DFT results

- C segregated to the coincidence interface between Ru(0001) and Ta-terminated TaN(0001) in the WC structure, most stable interstitial site, 1.01 nm² per solute atom, 16:13 coincidence of surface unit cells, 13.9° in-plane rotation, strain in TaN of 2.2% and 2.2%: r²SCAN (remark: not checked against measurements; an idealized interface, with no sites tried inside the TaN) solute segregation energy, referenced to an interstitial site in bulk Ru (negative values favour segregation) -2.35 eV